When a neutral barium vacancy defect in Ba2LuNbO6 [Fm-3m, cubic] (supercell size: 30 atoms) is calculated with PBE, the theoretical width of the largest electronic gap close to EF is 2.927 eV and the theoretical energy gap between occupied and unoccupied states is 0.000 eV.

We ran PBE+D3(BJ) on a HgZn2Se3(100) slab [Imm2, orthorhombic] (8.2 Å slab) (remark: doubtful: it includes the strain energy of another functional's geometry) and found that its specific surface energy is 0.44 J/m2.

When a ZrSnS4(110) slab [Imma, orthorhombic] (7.6 Å slab) is calculated with PBEsol, the IP is 6.14 eV.

When CdI2-type FeI2 is calculated with rev-vdW-DF2, the average volume per atom is 30.4 Å³ per atom.

We ran PBEsol on a TiNbN2(11-20) slab [P3m1, trigonal] (6.4 Å slab) and found that its vacuum work function is 3.13 eV.

When an ultrathin sheet of InGaSSe [R3m, rhombohedral] (thickness 1 layer) is calculated with PBE+D3(BJ), the ΔEf is -0.48 eV atom⁻¹.

We ran PBEsol on a C54 TiSi2(001) slab (4.3 Å slab) and found that its average nearest-neighbor distance is 2.468 Å, its height difference between the highest and lowest nuclei in the film is 2.201 Å and its minimum distance between any two atoms is 2.440 Å.

When an ultrathin sheet of MoTeSe is calculated with PBEsol (remark: doubtful), the E_vac − E_CBM is 3.94 eV.

We ran PBEsol on a neutral Ta vacancy (6-fold site) in Zr3Ta3Al2C4 [P-3m1] (36-atom cell, from the pure elements) and found that its formation energy is 7.58 eV.

When antimony on the selenium site in ordered CdSe0.25Te0.75 [R3m, rhombohedral] (sublattice concentration 1/4) is calculated with r²SCAN, the lattice parameter a is 4.585 Å, the cell parameter along the c axis is 44.75 Å, the ⟨d⟩ from the doped site to its 4 NNs is 2.778 Å and the change in cell volume per atom is 1.000 %.

We ran PBEsol on an ordered Mg0.5Zn0.5O(11-20) slab [R-3m, rhombohedral] (7.5 Å slab) and found that its average nearest-neighbor distance is 2.037 Å, its height difference between the highest and lowest nuclei in the film is 5.930 Å and its minimum distance between any two atoms is 1.998 Å.

When a CuZnO2(11-20) slab [P3m1, trigonal] (9.6 Å slab) is calculated with PBEsol, the vacuum work function is 5.69 eV.

We ran MACE-MPA-0 (machine-learned potential) on the (100) surface of ThGeO4 [I41/amd] (10.9 Å film) and found that its specific surface energy is 0.77 J/m2.

We ran PBE+D4 on In2Ga4P3Sb3 [Pmm2] and found that its DOS near EF (about ±0.4 eV) is 0.045 states/eV per atom.

When TaMoN2 [P63/mmc] is calculated with PET-OMat-S (machine-learned potential) (remark: without LO-TO splitting), the maximum zone-center phonon frequency (no LO-TO splitting) is 655 cm-1.

We ran SCAN on a 3C-SiC(110) slab [F-43m, cubic] (7.7 Å film with H-terminated surfaces) (remark: doubtful: it includes the strain energy of another functional's geometry) and found that its E_surf with the bulk solid and H2 molecules as reference states is -0.077 J/m2.

When tantalum on the titanium site in TiPtSe4 [P-3m1, trigonal] (sublattice concentration 1/4) is calculated with PBE (remark: doubtful: it includes the strain energy of another functional's geometry), the energy of substitution is 0.96 eV.

When an ordered CsCl0.5I0.5(10-10) slab [R-3m, rhombohedral] (10.1 Å slab) is calculated with LDA, the average nearest-neighbor distance is 3.346 Å, the height difference between the highest and lowest nuclei in the film is 9.563 Å and the minimum distance between any two atoms is 3.138 Å.

Experimentally, AgReO4 (I41/a) has a formation enthalpy of -176 kcal/mol (298 K). We ran PBEsol on AgReO4 [I4_1/a, tetragonal] and found that its ΔEf is -1.20 eV atom⁻¹.

We ran r²SCAN on a CaCN2(11-20) slab [R-3m, rhombohedral] (7.4 Å slab) and found that its specific surface energy is 0.73 J/m2.

When a neutral arsenic vacancy defect in Ga3AlP3As [R3m, rhombohedral] (pure-element reservoirs, 32-atom supercell) is calculated with PET-OMat-S+D3(BJ) (machine-learned potential), the formation energy is 3.35 eV.

We ran HSE06@PBE on a thin film exposing the (110) face of CdTe (t ≈ 9 Å, outermost Te atoms replaced with Se) and found that its IP is 5.92 eV.

When a PtNiSi2(100) slab [Pmn2_1, orthorhombic] (5.3 Å slab) is calculated with r²SCAN, the DOS near EF (about ±0.2 eV) is 0.433 states/eV per atom.

When the (010) surface of Li2ScBiS4 [C2/m] (7.6 Å film) is calculated with PBEsol, the E_vac − E_CBM is 3.22 eV.